Calculated properties

* α-cristobalite SiO2(101) with 4.9 single silanols per nm², N atom (in a molecule with no bond to the surface; bonded to C and Mo; one of 2 alike) of intact adsorbed Mo(NtBu)2(NMe2)2, coverage 0.61 per nm²: r²SCAN ΔSCF on r²SCAN+rVV10 geometries (remark: its lab check passed, but had no case like this) BE(N 1s) relative to E_vac of the surface prior to adsorption (single-line experimental calibration) 403.07 eV
* monoclinic hafnium(IV) oxide (P2_1/c), barium–tungsten defect pair (Ba_Hf–W_Hf), charge -2, spin 1, about C1 symmetry, nucleus: Ba with 8 O at 2.35 to 3.34 Å, part of the defect, 3.38 Å from the atom with the most spin: r²SCAN on HSE06 geometries ¹³⁷Ba nuclear quadrupole coupling constant 122 MHz, Voronoi atomic spin population ρ 0.001 electrons